| Compound | Case | Functional | Remark | Infrared intensity I⊥ (per cell, field perpendicular to the surface plane) [km/mol] |
|---|---|---|---|---|
| Si(100)-2×1 saturated with one NH2 and one H per dimer (NH2 groups aligned on one side of the row) | band of the C-C stretch of CH3 bonded to C (mixed with the rock of CH3 bonded to C; the higher in wavenumber of 2 such; one mode per cell) at the reacting site after the step N-H* + Hf(NEtMe)4 → N-Hf(NEtMe)3* + HNEtMe, 1.2 nm² supercell | GGA-PBEsol | not checked against measurements; the product may have lower forms | 1.7 |
| α-cristobalite SiO2(101) with a single-silanol density of 4.9 nm⁻² | band of the antisymmetric C-H stretch of CH3 bonded to Si (6 modes per cell) at the reacting site before the step O-SiMe3* + MoO2Cl2 → O-MoO2Cl* + SiMe3Cl (earlier: SiMe3(NMe2) binds at O-H and loses NMe2 as HNMe2), 1.6 nm² supercell | GGA-PBEsol | not checked against measurements | 7.8 |